{"formula": "TaNb2", "sg": "Cmmm, #65", "xc": "r²SCAN", "V/N [Å^3/atom]": 18.0}